Within DD-PBE0 on HSE06 geometries, gallium-site manganese next to nitrogen-site arsenic in wurtzite GaN in No. 186 (charge +1, spin 3/2, about Cs symmetry, nucleus: Ga with 4 N at 1.91 to 1.97 Å, 2.84 Å from the atom with the most spin, mean of 2 alike) is found to have a ⁶⁹Ga quadrupole coupling constant of -15.4 MHz and a Voronoi atomic spin population ρ of 0.005 electrons.
Ti substituting for In near the a-HfO$_{2}$/a-In$_{2}$O$_{3}$ interface (at a depth of 3.0 Å in amorphous In$_{2}$O$_{3}$ from interface 1) was studied in r²SCAN (remark: one site in one model; a metastable level in HSE06; the glass itself may hold the carrier; involves a charge at which the stack's own anions bond to each other), where its E$_{t}$ − E$_{v}$ (+3/+2), a-In$_{2}$O$_{3}$ equals 0.88 eV.
Within GGA-PBEsol, the band of the bend of OH bonded to two Hf (the lower in wavenumber of 2 such; 2 modes per cell) at the reacting site before the step O-H* + Si(nPr)Cl3 → O-Si(nPr)Cl2* + HCl on hydroxylated monoclinic HfO2(-111), with 2.3 terminal OH and 2.3 bridging OH per nm² (1.3 nm² cell) (remark: such values missed their lab check in r2SCAN+rVV10) is found to have a mean harmonic wavenumber weighted by IR intensity of 1015 1/cm.
An O atom (in C6H15O3Ti; bonded to H and Ti; accepting an H bond from O, donating an H bond to O) of the adsorbed product of the step O-Ti(OiPr)3* + H2O → O-Ti(OH)(OiPr)2* + iPrOH (earlier: Ti(OiPr)4 binds at O-H and loses OiPr as iPrOH) on amorphous Ta2O5 with 4.7 OH per nm² (coverage 0.79 per nm²) was studied in r2SCAN on r2SCAN+rVV10 geometries (remark: one small patch, and a learned potential made the glass; the surface is metastable, as it has a lower form; the product may have lower forms), where its ground-state partial charge on O from Bader analysis equals -1.21 e, its O Bader charge (core-hole state, incl. hole charge) equals -0.85 e and its core-hole-induced increase in the adsorbate's Bader electron count (overestimates CT) equals 0.20.